DFT results

| Formula | Space group | Theory | Remark | Result |
|---|---|---|---|---|
| tetragonal SbAlPAs | P-4m2, no. 115 | HSE06 | without LO-TO splitting | highest-frequency Γ mode without LO–TO splitting 382 cm⁻¹ |
| tetragonal silver aluminum ditelluride | P42/m, no. 84 | MACE-MPA-0 (machine-learned potential) | - | G_VRH 4.67 GPa; polycrystalline Young's modulus (Hill) 12.10 GPa; elastic modulus C11 19.44 GPa; elastic modulus C12 5.04 GPa; elastic modulus C13 3.56 GPa; elastic modulus C33 26.23 GPa |